rhombohedral CdZn3Te4 (space group R3m, no. 160), neutral cadmium on the tellurium site (site 4 of 4), 32-atom cell, chemical potentials of the pure elements by DFT (PBEsol) => defect formation enthalpy ΔHf 2.96 eV
Sn7Ge9 (space group P3m1), neutral Ge vacancy (site 3 of 9), 48-atom cell, Ge-rich by DFT-LDA (remark: doubtful: it includes the strain energy of another functional's geometry) => defect formation enthalpy ΔHf 1.86 eV
tetragonal WCoNi2(100) slab (space group I4/mmm, no. 139), thickness t = 3.5 Å by vdW-DF2 => work function Φ 4.45 eV
In5AlP4As2 (space group Pm), Sn substituting for Al, 1 in 4 by DFT (PBEsol) => calculated largest Eg near the Fermi energy 0.322 eV, calculated energy gap between occupied and unoccupied states 0.000 eV
hexagonal Ca6AuSb2 (space group P-62m, no. 189) by DFT (PBEsol) => heat of formation -0.80 eV/atom
monoclinic Y3Cu7Zn2 (space group C2/m, no. 12), neutral missing copper atom (6-fold site), 36-atom cell, chemical potentials of the pure elements by MACE-MPA-0 (machine-learned potential) => defect formation enthalpy ΔHf 1.47 eV
orthorhombic TaNi2Si2 (space group Fmmm, no. 69) by PBEsol+DMFT => highest long-lived on-site d-electron moment in the paramagnetic (PM) phase 0.032 μ_B, maximum instantaneous local moment of a d shell 0.944 μ_B, quasiparticle mass renormalisation 1.107
monoclinic In3Ga2PAs4 (space group Cm, no. 8) by SevenNet-l3i5 (machine-learned potential) => heat of formation -0.28 eV/atom
orthorhombic CoCuInBi(010) slab (space group Pmc21, no. 26), thickness t = 11.0 Å by HISS (remark: doubtful: it includes the strain energy of another functional's geometry) => surface energy γ 0.39 J/m2
monoclinic YMoN3(110) slab (space group P21/m, no. 11), thickness t = 8.9 Å by DFT (PBEsol) => ionization potential (IP) 5.45 eV
tetragonal HgP2(100) slab (space group P43212, no. 96), thickness t = 7.9 Å by HSEsol => ionization potential (IP) 4.85 eV
orthorhombic TiTaW2Co12 (space group Amm2, no. 38), hafnium replacing tungsten (site 1 of 2), on 1 of 4 sublattice sites by HSE06 hybrid DFT => mean density of states in a window of roughly ±0.4 eV centred on EF 0.371 states/eV per atom